DFT results

At the r²SCAN level, Nb1 V1 [Imma] shows a lattice parameter a of 4.457 Å, a b-axis lattice constant of 4.466 Å, a lattice parameter c of 6.306 Å, a mass density of 7.611 g/cm3, a mean nearest-neighbour distance of 2.730 Å and a mean bond length at the V site for 8-fold coordination of 2.732 Å. According to GGA-PBEsol, Cs2 N2 Te1 [R-3m] has a static relative permittivity of 9. According to GGA-PBEsol, Al4 W3 [I4/mmm] has a c<sub>33</sub> of 274.7 GPa, a c<sub>44</sub> of 137.7 GPa and a VRH Poisson's ratio of 0.300. According to mBEEF, Au1 Cu4 Zr1 [F-43m] has an electronic density of states near the Fermi level (within about 0.2 eV) of 0.515 states/eV per atom.